Computed values

Formula & Space group & Case & Functional & Remark & Result \\
\hline
monoclinic HfO$_2$ & - & complex of an interstitial Li atom and a Ti substitutional on Hf (Li$_{\mathrm{i}}$–Ti$_{\mathrm{Hf}}$), charge -1, spin 1, about C1 symmetry, nucleus: Ti with 7 O at 2.09 to 2.38 Å and 1 Li at 2.31 Å, part of the defect and with the most spin & PBEsol on HSE06 geometries & transition-metal guests' couplings missed their lab check; the orbital term is left out, and may be large & axial ⁴⁷Ti hyperfine coupling b (A∥ = a + 2b) -3.18 MHz \\
the reaction Co(acac)3* → Co(CH3C(O)CHC(CH2)O)(acac)2* + H* on Co/Si-terminated CoSi(100) precovered with 1.3 acac per nm² & - & 1.56 nm² cell, acac: acetylacetonate & harmonic transition-state theory on RPBE//rev-vdW-DF2 & any barrier to entering the layer is left out; may be too fast, as any rise to the separated fragments isn't counted & log10 of the reaction probability per collision from the gas (300 °C, if the layer doesn't block it) -42.4 \\
β-Si3N4 & P63/m & Hf on Si's site next to a vacancy of N, on the N site with 3 Si neighbours at a mean 1.73 Å, net spin 1 μB at charge 0 and 0 μB at charge -1 & r²SCAN & such barriers missed their lab check, and real ones can be far lower & classical capture barrier from the configuration-coordinate curves (electron capture at charge 0) 1.29 eV; Marcus capture barrier (electron capture at charge 0) 1.21 eV; classical capture barrier from the configuration-coordinate curves (hole capture at charge -1) 1.14 eV; Marcus capture barrier (hole capture at charge -1) 0.96 eV \\
the gas-phase dissociative ionization e⁻ + CuCp(C2H4) → CuCp⁺ + C2H4 + 2 e⁻ & - & - & CCSD(T)//ωB97X-D3(BJ) & not checked against measurements & thermochemical threshold energy at 0 K 9.54 eV \\
a-InGaZnO (In:Ga:Zn = 1:3:6) & - & Zn atom (bonded to 4 O; 3.97 Å from the defect) at interstitial H (charge -1; as a hydroxyl; nearest metals Zn at 2.6 Å, Zn at 2.7 Å, Zn at 2.9 Å, Ga at 3.0 Å and In at 3.2 Å) & HSE06 on r2SCAN geometries & such values missed their lab check; a learned potential made the glass; it may ionize in a larger cell; metals trap two of the electrons, and in HSE06 such forms are almost never as stable as charge +1 & quadrupole coupling C_Q of ⁶⁷Zn 27.9 MHz \\
the reaction N2H4* + F* → NH2NH* + HF* on Mo(321) precovered with 10.8 F per nm² & - & 1.11 nm² cell & rev-vdW-DF2 & - & N-H distance in the transition state (breaking bond) 1.34 Å; H-F distance in the transition state (forming bond) 1.13 Å; magnitude of the transition state's imaginary frequency (rigid slab) 436 cm-1; net Bader charge on the adsorbate in the transition state -0.46 e; zero-point correction to the forward barrier -0.13 eV \\
TiN(111) with a full layer of O where the next N would be and H on 1/3 of those O & - & band of the Mo-O stretch of O bonded to Mo and three Ti (mixed with the symmetric Ti-O stretch of O bonded to Mo and three Ti; one mode per cell) at the reacting site after the step O-H* + MoO2Cl2 → O-MoO2Cl* + HCl, 0.9 nm² supercell & rev-vdW-DF2 & not checked against measurements; an idealized termination; the product may have lower forms & infrared intensity (per cell, field normal to the surface) 0.7 km/mol \\
amorphous SiO2 with 1.4 free OH per nm² & - & etch step (*O)3Si(OH) + HF(g) + H2O(g) → (*O)3SiF + H2O(g) + H2O(g) (HF replacing OH, with H2O as the proton's relay), at the Si that starts bonded to O at 1.62, O at 1.63, O at 1.65 and O at 1.66 Å, whose 1.62 Å bond breaks, 1.45 nm² cell & r2SCAN+rVV10 & not checked against measurements; one patch of a glass that a learned potential made; one site of one small amorphous model; the surface is metastable, as it has a lower form & co-adsorption energy of both molecules before reaction (negative if bound) -1.34 eV; reaction energy (from the separated reactants to the separated products) -0.40 eV; reaction energy (from the separated reactants to the adsorbed products, before desorption) -1.20 eV; desorption energy of both gaseous products 0.80 eV \\
MgZnO$_2$ (Pmc2₁) with 12.5% Ce substitution for Mg (2.6×10²¹ cm⁻³) & - & atomically ordered alloy, neutral dopants on a regular lattice, r2SCAN cell of the dopant-free crystal, SOC off & LAK on r2SCAN geometries & the same calculation in HSE06 missed its lab check & optical effective mass along a (undoped host with as many electrons in rigid bands) 0.587 m_e; optical effective mass along b (undoped host with as many electrons in rigid bands) 0.606 m_e; optical effective mass along c (undoped host with as many electrons in rigid bands) 0.596 m_e \\
reaction Ti(cyclo[CCHCHCHCH])(CH3)2(Cp)* → Ti(CH3)2(Cp)* + cyclo[CCHCHCHCH]* on Si/Ti-terminated Ti5Si3(0001) & - & - & harmonic transition-state theory on rev-vdW-DF2 & this method missed its lab check on barriers; the program warned about an electronic state; an adsorbate's ring lies on the surface, and has nearly left its metal & log10 of the forward rate constant in s⁻¹ (200 °C) -0.4; log10 of the forward rate constant in s⁻¹ (300 °C) 2.0; log10 of the forward rate constant in s⁻¹ (400 °C) 3.7 \\
amorphous ternary oxide containing indium and gallium in a mole ratio of 2 to 1 & - & O atom (neighbours Ga at 1.92 Å (which has 5 O), In at 2.09 Å (5 O), In at 2.18 Å (6 O)), defect-free quenched configuration #4, spectral broadening 1 eV, measured ZnO peak used as the energy calibration standard & LAK with a full core hole on r2SCAN geometries & not checked against measurements; a learned potential made the glass & peak cross-section of the O K-edge absorption (1st of 2 peaks) 0.79 Mb; peak cross-section of the O K-edge absorption (2nd of 2 peaks) 0.96 Mb \\
freestanding (101)-oriented ZrO$_2$ thin film 8 cation layers thick, cut from the ferroelectric orthorhombic Pca2_1 phase & - & polar axis along c, 3 O replaced by NH on each surface per 37 Å² cell & PBEsol on r2SCAN+rVV10 geometries & not checked against measurements & energy of the crystal that it was cut from relative to the bulk monoclinic (P21/c) phase 52.3 meV per cation \\